Calculated properties

Calculations on ScCo (space group Pm-3m, cubic) (treated as non-magnetic) with r2SCAN yield a density ρ of 5.80 g/cm3, an atomisation energy per atom of 4.60 eV/atom and an electronic DOS g(E_F) of 0.364 per eV per atom. Calculations on Gd2ZrO5 (space group Pnma, orthorhombic) with r2SCAN yield a density ρ of 6.82 g/cm3, a decomposition energy (negative if stable) of 54 meV atom⁻¹ and an atomisation energy per atom of 7.20 eV/atom. Calculations on CaPtCu4 (space group P-6m2) with r2SCAN yield a density ρ of 8.82 g/cm3, a decomposition energy (negative if stable) of 25 meV atom⁻¹, an atomisation energy per atom of 4.21 eV/atom and an electronic DOS g(E_F) of 0.28 per eV per atom. Calculations on In2GeSe (space group I-42d, tetragonal) with PBEsol yield a density ρ of 5.40 g/cm3, a decomposition energy (negative if stable) of 47 meV atom⁻¹ and an electronic DOS g(E_F) of 0.00 per eV per atom.